When cubic CrRh3 [Pm-3m] is calculated with r2SCAN, the total spin magnetic moment of the cell is 7.278 Bohr magnetons and the maximum local spin moment is 2.842 Bohr magnetons. We ran vdW-DF-cx on zinc on the indium site in a sheet of InGaTe2 (1 out of 9) (remark: doubtful) and found that its total spin magnetic moment of the cell is 0.500 Bohr magnetons and its maximum local spin moment is 0.070 Bohr magnetons. We ran PBEsol on tin on the gallium site (site 2 of 4) in trigonal Ga4Al4As5Sb3 [P3m1] (1 out of 12) (remark: doubtful) and found that its total spin magnetic moment of the cell is 0.249 Bohr magnetons and its maximum local spin moment is 0.038 Bohr magnetons. We ran r2SCAN on a neutral hydrogen interstitial in rhombohedral Mg3MoO6 [R-3] (periodic cell with 40 atoms) and found that its total spin magnetic moment of the cell is 1 Bohr magnetons. We ran SCAN+rVV10 on Fe substituting for Sn in Sn2Si3C2Ge3 [C2] (1 in 6) and found that its total spin magnetic moment of the cell is 2 Bohr magnetons and its maximum local spin moment is 2.531 Bohr magnetons. We ran r2SCAN on a neutral oxygen interstitial in hexagonal BeLa3CrS7 [P63] (periodic cell with 24 atoms) (remark: not the ground state) and found that its total spin magnetic moment of the cell is 6 Bohr magnetons and its maximum local spin moment is 2.864 Bohr magnetons. When neutral phosphorus on the zinc site in rhombohedral Fr4ZnP2 [R-3m] (periodic cell with 28 atoms) is calculated with HSE06, the total spin magnetic moment of the cell is 3 Bohr magnetons and the maximum local spin moment is 0.461 Bohr magnetons. We ran r2SCAN+rVV10 on lead on the scandium site in rhombohedral K3ScCl6 [R-3] (1 out of 4) and found that its total spin magnetic moment of the cell is 1 Bohr magnetons and its maximum local spin moment is 0.226 Bohr magnetons. We ran GAM on nitrogen on the oxygen site in tetragonal Fr2VOF5 [I4mm] (1 out of 4) and found that its total spin magnetic moment of the cell is 1 Bohr magnetons. When Y substituting for Ra in RaO [Fm-3m] (1 in 16) is calculated with PBEsol (remark: doubtful: the moment doesn't fit the electron count, so bands are partly filled on this k-mesh), the total spin magnetic moment of the cell is 0.774 Bohr magnetons and the maximum local spin moment is 0.024 Bohr magnetons. When As substituting for S in LiLuS2 [R-3m] (1 in 14) is calculated with PBEsol+D3, the total spin magnetic moment of the cell is 0.938 Bohr magnetons and the maximum local spin moment is 0.479 Bohr magnetons. When nickel on the lithium site in monoclinic LiH3NI [P21] (1 out of 12) is calculated with rVV10, the total spin magnetic moment of the cell is 1 Bohr magnetons and the maximum local spin moment is 0.841 Bohr magnetons. We ran BEEF-vdW on bromine on the sulfur site (site 3 of 4) in trigonal Sn5S8Se2 [P-3m1] (1 out of 24) (remark: doubtful: the moment doesn't fit the electron count, so bands are partly filled on this k-mesh) and found that its total spin magnetic moment of the cell is 0.505 Bohr magnetons and its maximum local spin moment is 0.045 Bohr magnetons. When germanium on the molybdenum site (site 2 of 2) in beta′-MoO3 [P21/c] (1 out of 8) is calculated with LDA, the total spin magnetic moment of the cell is 2 Bohr magnetons and the maximum local spin moment is 0.693 Bohr magnetons. When magnesium on the indium site in cubic Fr2AgInCl6 [Fm-3m] (1 out of 4) is calculated with r2SCAN+rVV10 (remark: doubtful), the total spin magnetic moment of the cell is 0.957 Bohr magnetons. When palladium on the calcium site in CaGeO3 perovskite [Pnma] (1 out of 8) is calculated with r2SCAN, the total spin magnetic moment of the cell is 2 Bohr magnetons and the maximum local spin moment is 1.328 Bohr magnetons. We ran LDA on ruthenium on the indium site in hexagonal YInO3 [P63cm] (1 out of 6) and found that its total spin magnetic moment of the cell is 3.062 Bohr magnetons and its maximum local spin moment is 2.223 Bohr magnetons. When gallium on the vanadium site (site 3 of 3) in monoclinic BaV3O8 [P21/m] (1 out of 12) is calculated with PBEsol, the total spin magnetic moment of the cell is 2 Bohr magnetons and the maximum local spin moment is 0.443 Bohr magnetons. When aluminum on the mercury site in triclinic CuHgF5 [P-1] (1 out of 4) is calculated with PBEsol, the total spin magnetic moment of the cell is 1 Bohr magnetons and the maximum local spin moment is 0.949 Bohr magnetons. We ran TPSS on platinum on the magnesium site in pyrite-type MgO2 (6.25% Pt substitution) (remark: doubtful: the cell's symmetry or starting geometry may have kept it from a lower structure) and found that its total spin magnetic moment of the cell is 2 Bohr magnetons and its maximum local spin moment is 1.256 Bohr magnetons. When a neutral arsenic-site vacancy (next to 2 Ga and 2 In) in orthorhombic In3Ga5P5As3 [Pmm2] (periodic cell with 32 atoms) is calculated with r2SCAN+D3(BJ) (remark: doubtful), the total spin magnetic moment of the cell is 0.333 Bohr magnetons and the maximum local spin moment is 0.034 Bohr magnetons. When arsenic on the selenium site (site 1 of 3) in monoclinic PdSe6Cl2 [P21/c] (1 out of 24) is calculated with LDA, the total spin magnetic moment of the cell is 1 Bohr magnetons and the maximum local spin moment is 0.587 Bohr magnetons. We ran MGGAC on a neutral manganese-site vacancy in monoclinic MnCl4 [C2/c] (periodic cell with 30 atoms) and found that its total spin magnetic moment of the cell is 17.01 Bohr magnetons and its maximum local spin moment is 2.963 Bohr magnetons. When bismuth on the tellurium site (6-fold site) in orthorhombic BaCaMnTe3 [Cmcm] (1 out of 18) is calculated with TM (remark: not the ground state; doubtful), the total spin magnetic moment of the cell is 1 Bohr magnetons and the maximum local spin moment is 4.200 Bohr magnetons. When Ga substituting for Si (site 5 of 5) in CaSi2O5 [P-1] (1 in 8) is calculated with r2SCAN+D3(BJ), the total spin magnetic moment of the cell is 1 Bohr magnetons and the maximum local spin moment is 0.507 Bohr magnetons. We ran MS-B86bl on a neutral scandium-site vacancy in orthorhombic ScIn2N3 [Immm] (periodic cell with 30 atoms) and found that its total spin magnetic moment of the cell is 2.921 Bohr magnetons and its maximum local spin moment is 0.214 Bohr magnetons. We ran DD-r2SCANH on Se substituting for I (site 4 of 5) in Cs2Hg3I8 [P1] (1 in 16) and found that its total spin magnetic moment of the cell is 1 Bohr magnetons and its maximum local spin moment is 0.441 Bohr magnetons. When a neutral cadmium-site vacancy in tetragonal BeCdSe2 [P-4m2] (periodic cell with 32 atoms) is calculated with PBEsol+D3 (remark: doubtful: the moment doesn't fit the electron count, so bands are partly filled on this k-mesh), the total spin magnetic moment of the cell is 1.525 Bohr magnetons and the maximum local spin moment is 0.133 Bohr magnetons. We ran r2SCAN on Fe substituting for Zr in ZrS [P4/nmm] (1 in 16) (remark: doubtful) and found that its total spin magnetic moment of the cell is 2.495 Bohr magnetons. We ran PBEsol on a neutral oxygen-site vacancy (next to 1 Hf and 2 Ti) in orthorhombic Hf2TiGeO8 [Pmmm] (periodic cell with 36 atoms) (remark: doubtful: the moment doesn't fit the electron count, so bands are partly filled on this k-mesh) and found that its total spin magnetic moment of the cell is 0.778 Bohr magnetons and its maximum local spin moment is 0.290 Bohr magnetons. When a neutral calcium-site vacancy (site 1 of 2) in rhombohedral Ca4Sn3GeN8 [R-3m] (periodic cell with 32 atoms) is calculated with PBEsol (remark: doubtful: the moment doesn't fit the electron count, so bands are partly filled on this k-mesh), the total spin magnetic moment of the cell is 1.109 Bohr magnetons and the maximum local spin moment is 0.086 Bohr magnetons. We ran r2SCAN+rVV10 on niobium on the tin site in tetragonal Ba3Sn2O7 [I4/mmm] (1 out of 4) (remark: doubtful: the moment doesn't fit the electron count, so bands are partly filled on this k-mesh) and found that its total spin magnetic moment of the cell is 0.875 Bohr magnetons and its maximum local spin moment is 0.461 Bohr magnetons.